Calculated properties

According to LAK on r²SCAN geometries, a Zn atom (bonded to 4 O; 2.78 Å from the defect) at interstitial H (charge +1; as a hydroxyl; nearest metals Ga at 2.3 Å, Zn at 2.5 Å, Zn at 2.6 Å, Ga at 2.6 Å and Zn at 2.8 Å) in amorphous phase of InGaZnO4 (270 K/ps quench) (remark: such values missed their lab check; a learned potential made the glass; includes a lasting rearrangement of the glass; the sign means little, as η is near 1) has a quadrupole coupling C_Q of ⁶⁷Zn of 18.4 MHz.